{"formula": "Si atom on the Ga site of a Ga dangling bond backed by three N, near the interface of SiO2 on the polar faces of Al0.25Ga0.75N", "case": "cation-polar (0001) Al0.25Ga0.75N/SiO2 interface #1, site 0.5 Å into Al0.25Ga0.75N", "xc": "HISS", "remark": "one site in one model; one charge is only metastable; the defect moves or rebonds away from this site; the carrier is trapped on other atoms nearby; the same calculation in HSE06 missed its lab check", "ε(-1/-2) − E_VBM, Al0.25Ga0.75N [eV]": 4.61}